DFT results

With r2SCAN, we obtain for Ni10Si3O16 (R-3m) a density of 5.70 g/cm3, a formation energy ΔE_cp relative to the most competing phases of -1 meV per atom and an E_coh per atom of 5.40 eV atom⁻¹.
Calculations on TlCuSe4 (Pna21) with r2SCAN+rVV10 yield a magnetization M of 0.00 μ_B/atom.
With r2SCAN, we obtain for FeIr5 (Cmmm) a density of 20.13 g/cm3, a formation energy ΔE_cp relative to the most competing phases of 26 meV per atom and a Fermi-level density of states of 0.85 per eV per atom.
With AMSET (on r2SCAN's bands), we obtain for MgIn2S4 (Fd-3m) (wavelength: 355, thickness: 2000, diameter: 50, bias: 3, gap: HSE06, bands: semilocal) a μ_n (photodiode) of 70.6 cm²/Vs and a μ_p in the photodiode of 6.9 cm²/Vs.
Calculations on B3AsSe2 (P3m1) with r2SCAN+rVV10 yield a density of 4.78 g/cm3, a formation energy ΔE_cp relative to the most competing phases of 67 meV per atom and an E_coh per atom of 4.69 eV atom⁻¹.
With r2SCAN+U, we obtain for Fe4B6O13 (I-42m) an average volume per atom of 9.3 Å³ per atom.
With r2SCAN+rVV10, we obtain for the (041) face of KSr2Bi (Cmcm) (remark: perhaps lowered by a distortion) a surface energy γ of 0.43 J/m2.
With r2SCAN, we obtain for the (001) face of TiZn2In (P4/mmm) a surface energy γ of 1.45 J/m2.
With DD-r2SCANH with spin-orbit coupling, we obtain for Ga4Si2As2TeSe3 (P3m1) an offset of the lowest direct gap above the band gap computed with DD-r²SCANH of 0.27 eV.
With r2SCAN+rVV10, we obtain for HfTe (P-6m2) a photon-energy span of the hyperbolic band of 0.00 eV, a metric chroma (C*) of 3, a CIE L* of 72, an a* value of 2, a CIE b* of -2 and a flat-surface absorptance averaged over the solar spectrum of 52 %.
With r2SCAN, we obtain for NaTaO2 (P63/mmc) a bulk modulus of 171 GPa.
Calculations on Ag2MgSnTe4 (I-4) with r2SCAN+rVV10 yield a calculated band-gap energy of 0.65 eV.
Calculations on CsAg3Hg2SnAs4Te2Se10 (C2) with r2SCAN+rVV10 yield a phononic thermal conductivity κ_ph parallel to the crystallographic a axis at 300 K from the BTE at the r2SCAN level of 0.21 W m⁻¹ K⁻¹, a lattice thermal conductivity along the b axis at 300 K (BTE, r2SCAN) of 0.21 W m⁻¹ K⁻¹, a c-axis lattice thermal conductivity at 300 K from the Boltzmann transport equation with r2SCAN of 0.25 W m⁻¹ K⁻¹, a mean free path above which phonons carry half of the heat at 300 K (Boltzmann transport, r²SCAN) of 3.3 nm, an isotope-pure κ_ph at T = 300 K, averaged over directions (BTE, r2SCAN) of 0.22 W m⁻¹ K⁻¹ and a r2SCAN BTE 4ph share of heat-carrying phonon scattering at T = 300 K of 25.0 %.
With r2SCAN, for the best-conducting or the mean polarisation, we obtain for Li3Al2Ge3 (P63/mcm) an energy of the first plasmon for the polarisation of highest conductivity or averaged over polarisations of 14.97 eV.
With HSE06, we obtain for CuBe18BSe20 (P-42m) (species: Se) an energy to release solid Se of 0.48 eV per Se atom and a mass fraction released as Se in the first step of 8.7 %.
With r2SCAN, we obtain for Y2Ni2O7 (Fd-3m) a density of 5.73 g/cm3 and an E_coh per atom of 5.68 eV atom⁻¹.
Calculations on the (101) face of ordered In0.5Al0.5Sb (I-42d) with r2SCAN+rVV10 yield a surface energy γ of 0.75 J/m2.
With r2SCAN, we obtain for Nb5C4N (P-6m2) a ΔE_f of -0.76 eV atom⁻¹.
Calculations on ZrN (P63/mmc) (spin-orbit: if heavy) with r2SCAN yield a lowest principal value of ρ_e-ph at 300 K from r2SCAN with any correction for spin-orbit interaction of 24.50 μΩ·cm, a resistivity anisotropy ρ_max/ρ_min (r2SCAN, with any spin-orbit correction) of 3.61, a phonon-limited resistivity at 77 K from the Ziman formula (r2SCAN, including any spin-orbit correction) of 4.43 μΩ·cm, a r2SCAN phonon-limited temperature coefficient of resistivity α at 300 K with any correction for spin-orbit coupling of 0.427 % per K, a Drude relaxation time at 300 K (r2SCAN, with any spin-orbit correction) of 4.8 fs and a Drude plasma frequency from r2SCAN, SOC-corrected where applicable of 4.66 eV.
Calculations on Ni2GaAl2 (I4mm) with r2SCAN yield a magnetization M of 0.00 μ_B/atom.
With r2SCAN+rVV10, we obtain for the (10-14) face of RbPbAt3 (R3c) a surface energy γ of 0.18 J/m2.
With Boltzmann equation in r2SCAN+U, we obtain for eskolaite (Cr2O3) (temperature: 600) an average frequency-normalised phonon broadening at 600 K from r2SCAN+U Boltzmann transport calculations of 1.08 % and a relative contribution of phonon coherences to the lattice thermal conductivity at 600 K (BTE, r2SCAN+U) of 1.49 %.
With Boltzmann equation in PET-MAD, on a structure that the potential relaxed and DFT didn't, we obtain for Li2BeGeSe4 (I-4) (temperature: 300) a relative coherence contribution to the lattice thermal conductivity at 300 K (BTE, machine-learned potential) of 0.67 %, a relative weight of the four-phonon channel in the scattering of phonons that carry heat, from MLIP-based Boltzmann transport at 300 K of 10.0 %, a phonon mean-free-path at a normalised accumulated thermal conductivity of 0.5 at 300 K (Peierls–Boltzmann equation, ML interatomic potential) of 123.3 nm, a 300 K lattice thermal conductivity (LTC) along a from the Peierls–Boltzmann equation using a machine-learned potential of 9.03 W m⁻¹ K⁻¹, a bb component of the lattice thermal conductivity tensor at 300 K (BTE with MLIP force constants) of 9.03 W m⁻¹ K⁻¹ and a lattice thermal conductivity along [001] at 300 K obtained by solving the BTE with MLIP force constants of 10.71 W m⁻¹ K⁻¹.
With r2SCAN+rVV10, we obtain for IrCuSb (P63/mmc) a ΔE_f of 0.15 eV atom⁻¹.